First-principles data

r²SCAN+rVV10 run on vertical stack of 4 MoS2 monolayers arranged as AbA CaC AbA BaB, stacking listed bottom to top, anions in uppercase (remark: not checked against measurements) finished: VBM at Γ relative to the vacuum level above = -5.564 eV, fraction of the VBM state localized on layer 1 from the bottom = 10 %, fraction of the VBM state localized on layer 2 from the bottom = 36 %, fraction of the VBM state localized on layer 3 from the bottom = 43 %, fraction of the VBM state localized on layer 4 from the bottom = 11 %, energy of the conduction band bottom at K with the top-side vacuum level set to zero = -4.443 eV
optB86b-vdW run on 5-layer stack of WSe2 in AbA CaC AbA CaC AcA stacking, stacking listed bottom to top, anions in uppercase (remark: not checked against measurements) finished: E_v vs. top-surface vacuum level = -5.027 eV, conduction band edge with respect to the vacuum level above the slab = -3.951 eV
r²SCAN+rVV10 run on antiparallel bilayer of CdI2-type CaCl2 on InSe in AbbA CbA stacking, stacking order: bottom → top, anions: uppercase, in-plane lattices: strained to match (remark: not checked against measurements) finished: highest valence-band energy minus the top-side vacuum energy, at 0.22 of the way from the Γ point to the K point = -6.102 eV, fraction of the VBM state localized on layer 1 from the bottom = 97 %, fraction of the VBM state localized on layer 2 from the bottom = 3 %, zone-center conduction-band minimum (CBM) measured from the upper-surface vacuum level = -4.149 eV, fraction of the CBM state localized on layer 1 from the bottom = 98 %, fraction of the CBM state localized on layer 2 from the bottom = 2 %
DFT (LDA) run on 5-layer stack of WS2 in AbA CaC AbA BcB CaC stacking, stacking listed bottom to top, anions in uppercase (remark: not checked against measurements) finished: E_v vs. top-surface vacuum level = -5.396 eV, conduction band edge with respect to the vacuum level above the slab = -4.476 eV
r²SCAN+rVV10 run on antiparallel ZrSe2/GaSe heterobilayer with AbbA BaC stacking (ZrSe2 on top), stacking order: bottom → top, anions: uppercase, in-plane lattices: strained to match (remark: not checked against measurements) finished: highest valence-band energy minus the top-side vacuum energy, at 0.18 of the way from the Γ point to the K point = -5.939 eV, fraction of the VBM state localized on layer 1 from the bottom = 84 %, fraction of the VBM state localized on layer 2 from the bottom = 16 %, CB edge position (M point) vs. top vacuum level = -5.191 eV, fraction of the CBM state localized on layer 1 from the bottom = 1 %, fraction of the CBM state localized on layer 2 from the bottom = 99 %
HSE06 on r²SCAN+rVV10 geometries run on van der Waals heterostructure of monolayer InSe on polar monolayer Al2Te3 (α-In2Se3 structure), commensurate 1×1 on 1×1 cell with the polar layer strained, its dipole moment away from InSe, contact on its octahedrally coordinated side (remark: not checked against measurements) finished: VBM with respect to the top-side vacuum level (at 0.26 of the way from Γ to M) = -5.890 eV, fraction of the VBM state localized on layer 1 from the bottom = 100 %, fraction of the VBM state localized on layer 2 from the bottom = 0.00 %, CB edge position (M point) vs. top vacuum level = -4.555 eV, fraction of the CBM state localized on layer 1 from the bottom = 96 %, fraction of the CBM state localized on layer 2 from the bottom = 4 %
rev-vdW-DF2 with spin-orbit coupling run on an antiparallel bilayer of H-MoTe2 in AbA BaB stacking, sites lettered from the bottom, anions in capitals (remark: not checked against measurements) finished: absolute K-point VBM position (referenced to the vacuum above) = -4.960 eV, fraction of the VBM state localized on layer 1 from the bottom = 50 %, fraction of the VBM state localized on layer 2 from the bottom = 50 %, CBM energy at 0.60 of the distance from Γ to K, referenced to the top-surface vacuum level = -4.052 eV, fraction of the CBM state localized on layer 1 from the bottom = 50 %, fraction of the CBM state localized on layer 2 from the bottom = 50 %
HSE06 on r²SCAN+rVV10 geometries run on rhombohedral-stacked MoSe2 bilayer in the AbA BcB configuration, +2% in-plane biaxial strain, sites labeled bottom to top, uppercase for anions and lowercase for cations (remark: not checked against measurements) finished: VBM at Γ relative to the vacuum level above = -5.487 eV, fraction of the VBM state localized on layer 1 from the bottom = 47 %, fraction of the VBM state localized on layer 2 from the bottom = 53 %, energy of the conduction band bottom at K with the top-side vacuum level set to zero = -4.195 eV, fraction of the CBM state localized on layer 1 from the bottom = 100 %, fraction of the CBM state localized on layer 2 from the bottom = 0.00 %
HSE06 on r²SCAN+rVV10 geometries run on two-quintuple-layer α-In2Se3 slab with stacking sequence AbBcA-BaCcB and both tetrahedral sides turned away from the van der Waals gap, out-of-plane pressure of 4 GPa, stacking labeled bottom to top, anions in uppercase (remark: not checked against measurements; a layer's own planes slip at some shifts, so it may keep its form only by symmetry) finished: highest valence-band energy minus the top-side vacuum energy, at 0.42 of the way from the Γ point to the K point = -5.163 eV, fraction of the VBM state localized on layer 1 from the bottom = 51 %, fraction of the VBM state localized on layer 2 from the bottom = 49 %, zone-center conduction-band minimum (CBM) measured from the upper-surface vacuum level = -4.094 eV, fraction of the CBM state localized on layer 1 from the bottom = 48 %, fraction of the CBM state localized on layer 2 from the bottom = 52 %
rev-vdW-DF2 with spin-orbit coupling run on AbA BaB-stacked van der Waals heterostructure of monolayer MoSSe (Se-Mo-S, Se side down) on monolayer WSe2, stacking order: bottom → top, anions: uppercase, in-plane lattices: strained to match (remark: not checked against measurements) finished: absolute K-point VBM position (referenced to the vacuum above) = -5.837 eV, fraction of the VBM state localized on layer 1 from the bottom = 98 %, fraction of the VBM state localized on layer 2 from the bottom = 2 %, CBM energy at 0.55 of the distance from Γ to K, referenced to the top-surface vacuum level = -4.817 eV, fraction of the CBM state localized on layer 1 from the bottom = 53 %, fraction of the CBM state localized on layer 2 from the bottom = 47 %
rev-vdW-DF2 run on 2L PtSe2 with parallel AbC BcA stacking, stacking listed bottom to top, anions in uppercase (remark: not checked against measurements) finished: E_v vs. top-surface vacuum level = -5.430 eV, conduction band edge with respect to the vacuum level above the slab = -4.763 eV
rev-vdW-DF2 with spin-orbit coupling run on an antiparallel bilayer of HfSe2 in AbC AcB stacking, under a vertical pressure of 1 GPa, sites lettered from the bottom, anions in capitals (remark: not checked against measurements) finished: VBM at Γ relative to the vacuum level above = -5.386 eV, fraction of the VBM state localized on layer 1 from the bottom = 76 %, fraction of the VBM state localized on layer 2 from the bottom = 24 %, CB edge position (M point) vs. top vacuum level = -5.164 eV, fraction of the CBM state localized on layer 1 from the bottom = 6 %, fraction of the CBM state localized on layer 2 from the bottom = 94 %